Compound, Symmetry, Method, Remark, Result
Ge3Si11, R3m, GGA-PBEsol, -, hole mass (harmonic mean over directions) 0.193 m_e; shear modulus (Hill average) 59.72 GPa; Young's modulus (Hill average) 146.2 GPa; elastic constant C11 175.9 GPa; elastic constant C12 49.67 GPa
Al2S2Te, Cc, r²SCAN, -, hole mass (harmonic mean over directions) 0.918 m_e; highest zone-centre vibration of the computed cell 411.4 cm⁻¹; energy of mixing from Al2Te3 and Al2S3 in the Cc structure 52.19 meV/atom
NaAgCaPbCl6, R3, DFT-LDA, doubtful, hole mass (harmonic mean over directions) 5.150 m_e
HgPb3STe3, R3m, rev-vdW-DF2, -, hole mass (harmonic mean over directions) 0.262 m_e
Al3GaIn2P6, C222, r²SCAN, -, hole mass (harmonic mean over directions) 0.294 m_e
Cl2F4K2Pt, I4/mmm, r²SCAN-L, doubtful, hole mass (harmonic mean over directions) 2.224 m_e
BaMg2As2O8, R-3, DFT-LDA, -, hole mass (harmonic mean over directions) 1.871 m_e
Mo2S5TeW, Cm, r²SCAN, -, hole mass (harmonic mean over directions) 0.846 m_e
Zn4SSe2Te, R3m, GGA-PBEsol, -, hole mass (harmonic mean over directions) 0.231 m_e; shear modulus (Hill average) 28.31 GPa; Young's modulus (Hill average) 73.78 GPa; elastic constant C11 106.6 GPa; elastic constant C12 42.34 GPa
Cs2NaTaTe4, I-42m, SCAN, -, hole mass (harmonic mean over directions) 0.888 m_e
SnAs4Se7, P-3m1, DFT-LDA, doubtful: the gap is so narrow that the bands may be inverted, hole mass (harmonic mean over directions) 0.233 m_e
AgAlBrCl3, P1, DFT-LDA, -, hole mass (harmonic mean over directions) 1.621 m_e; shear modulus (Hill average) 5.19 GPa; Young's modulus (Hill average) 14.05 GPa; Poisson's ratio (Hill average) 0.353; longitudinal speed of sound in a polycrystal 2.569 km/s
Pb2CdSSe2, Imm2, HISS, doubtful, hole mass (harmonic mean over directions) 0.310 m_e
Pb2S3Sr, P-3m1, GGA-PBEsol, -, hole mass (harmonic mean over directions) 0.269 m_e; shear modulus (Hill average) 32.11 GPa; Young's modulus (Hill average) 81.32 GPa; elastic constant C11 97.66 GPa; elastic constant C12 30.71 GPa
CoSiV, F-43m, GGA-PBEsol, -, hole mass (harmonic mean over directions) 0.670 m_e; shear modulus (Hill average) 112.3 GPa; Young's modulus (Hill average) 285.9 GPa; elastic constant C11 348.5 GPa; elastic constant C12 140.3 GPa
Br6InNa2Sc, R3, optPBE-vdW, doubtful, hole mass (harmonic mean over directions) 4.635 m_e
CuZn2AlS4, I-42m, r²SCAN, -, hole mass (harmonic mean over directions) 0.779 m_e
ordered MgZr0.5Ti0.5O3, C2/m, GGA-PBEsol, -, hole mass (harmonic mean over directions) 1.053 m_e; shear modulus (Hill average) 88.22 GPa; Young's modulus (Hill average) 229.3 GPa; Poisson's ratio (Hill average) 0.300; longitudinal speed of sound in a polycrystal 8.452 km/s
Ca4S3Se2Sr2Te, C2, mTASK, -, hole mass (harmonic mean over directions) 0.605 m_e
O2PdTl2, Cmc2_1, r²SCAN+D3(BJ)-ATM, doubtful: the gap is so narrow that the bands may be inverted, hole mass (harmonic mean over directions) 0.631 m_e
NaGaH4, F-43m, WC, -, hole mass (harmonic mean over directions) 0.751 m_e
Cs2I6KLa, Fm-3m, SG4, doubtful, hole mass (harmonic mean over directions) 1.404 m_e
ScAsO4, Pbcn, GGA-PBEsol, -, hole mass (harmonic mean over directions) 3.619 m_e; shear modulus (Hill average) 58.91 GPa; Young's modulus (Hill average) 157.0 GPa; highest zone-centre vibration of the computed cell 826.9 cm⁻¹; Poisson's ratio (Hill average) 0.333; longitudinal speed of sound in a polycrystal 7.001 km/s
S2Sb2Se, R-3m, DFT-LDA, -, hole mass (harmonic mean over directions) 0.509 m_e